Computed values

We ran PBE+D3(BJ) on HfSSe (P2/m) (+1% uniaxial strain along [001], other dimensions held) (remark: without LO-TO splitting) and found that its highest-frequency Γ mode without LO–TO splitting is 309 1/cm.
We ran vdW-DF on BaAl2HfO6 (R32) and found that its mh* (harmonic average over directions) is 1.091 m_e.
We ran LDA on Ga2CrMn (Fm-3m) and found that its softest optical mode frequency at q = 0 (negative if unstable) is 201.3 1/cm.
We ran CHGNet 0.3.0 (machine-learned potential) on AlBP2 (Pm) (+0.5% uniaxial strain along [001]) and found that its atomic volume is 15.7 Å³ per atom.
We ran MACE-MPA-0 (machine-learned potential) on AlNbN2 (P-3m1) (-1.2% biaxial strain in the (0001) plane) and found that its softest optical mode frequency at q = 0 (negative if unstable) is 151.6 1/cm.
When LiAlO2 (lithium aluminium oxide) (P41212) (-0.8% biaxial strain in the (001) plane) is calculated with rigid-ion Morse (force field), the strain energy is 0.417 meV per atom and the average of the two in-plane principal stresses (tension taken as positive) is -0.814 GPa.
When ZrTiGe2 (Pmma) is calculated with PBEsol, the formation energy from the elements is -0.60 eV atom⁻¹.
In the lab, unstrained SnGeSb2Te5 (trigonal, P-3m1) shows a density of 6.46 g/cm³ (X-ray density). When SnGeSb2Te5 (Cm) (-1% biaxial strain in the (010) plane) is calculated with PBEsol, the cell parameter a is 13.34 Å, the b lattice parameter is 6.104 Å, the unit-cell parameter c is 9.394 Å, the ρ is 6.498 g cm⁻³, the average nearest-neighbour interatomic distance is 2.903 Å and the d_min(Te–first shell) is 2.823 Å.
When Sc2AlSb3 (P-6m2) is calculated with SevenNet-l3i5 (machine-learned potential), the softest optical mode frequency at q = 0 (negative if unstable) is 51.85 1/cm.
When ordered MnP0.5As0.5 (Pmc21) (+1.5% biaxial strain in the (001) plane, other dimensions held) is calculated with PBE, the magnetic moment per atom is 0.80 μ_B/atom.
We ran WC on NbMnP2 (P-3m1) (at 4.5 GPa) and found that its calculated bandgap is 0.00 eV.
When SnIn2CdSb4 (Cm) is calculated with PBEsol, the average In-site bond length (4 nearest neighbors) is 2.823 Å.